Calculated properties

## clean anatase TiO$_2$(101), surface Ti atom (bonded to 5 O, and to N of the adsorbate; 0.6 Å below the adsorbate-free surface's top heavy atom) beside intact adsorbed SiMe3(NMe2), coverage 0.86 × 10¹⁴ cm⁻²
PBEsol ΔSCF on r2SCAN+rVV10 geometries results
remark: its lab check passed, but had no case like this; less sure, as electrons probably drifted into a level that the hole pulls down; less sure for a transition metal in a compound
Ti 2p3/2 relative binding energy (substrate line set to zero): -0.05 eV